Calculated properties

compound	space group	case	method	remark	result
CaPbSeO6	No. 149	-	HISS+SOC	without LO-TO splitting	maximum zone-center phonon frequency (no LO-TO splitting) 743 1/cm
Pd3CuNi2In6	No. 148	on the lattice of Pd3CuAu2In6	PBEsol	-	min. optical phonon freq. at Γ (imag. as negative) 53.69 1/cm
MoFe3Si2	No. 123	+0.8% uniaxial strain along [001]	r²SCAN	-	average DOS within approximately ±0.2 eV of the Fermi level 0.465 states/eV per atom; E_strain 0.828 meV/atom; uniaxial stress (tension positive) 2.750 GPa
InGa4P2As3	No. 160	at 2 GPa	HSE06	-	computed band gap 1.59 eV